Calculated properties

Calculations on the removal of one surface atom as SiH2(g) on clean (2×2) adatom-reconstructed Si(111) surface, with rest atoms, after uptake of 7.8 H atoms/nm² (1.53 nm² cell) with RPBE//r2SCAN+rVV10 (remark: not checked against measurements; a rebuilt layer, which a real surface needn't reach; an upper bound) yield a removal energy of the most easily removed site found, with surface species providing any ligands of 4.04 eV. With HSE06//r2SCAN+rVV10, we obtain for the removal of one surface atom as H2O(g) on (-111) surface of monoclinic HfO2, bare at first, then loaded with 6.9 HBr per nm² (1.31 nm² cell) (remark: not checked against measurements; a rebuilt layer, which a real surface needn't reach; an upper bound) a removal energy of the most easily removed site found, with surface species providing any ligands of 0.87 eV.